First-principles data

At the PET-MAD-S 1.6 (machine-learned potential) level, Sn2Te5 (C2/m, no. 12) shows an atomic volume of 36.5 A^3/atom.

At the r2SCAN+D3(BJ)-ATM level, Al4CO4 (Cmc21, no. 36) ((001) plane strained biaxially by +1%, remaining dimensions unchanged) shows an elastic strain energy of 2.589 meV/atom and a direction-averaged in-plane stress σip (positive for tension) of 3.313 GPa.